Calculations on Al1 C4 Hf6 Si1 (P-6m2) with DFT (r2SCAN) yield a calculated band gap of 0.00 eV.

Calculations on wurtzite InN (P63mc) (+1.5% uniaxial strain along [1-100], other dimensions held) with DFT (r2SCAN) yield a mean distance to the nearest neighbour of 2.174 Å, a shortest distance from N to its first shell of neighbours of 2.174 Å and a longest distance from N to its first shell of neighbours of 2.182 Å.

With DFT (PBE), we obtain for Al1 La2 O6 Y1 (Pm) a volume of 17.3 Å³ per atom.

Calculations on LiCH3Se3 (Pna21) with HSE06@PBE yield a calculated smallest direct gap of 3.002 eV.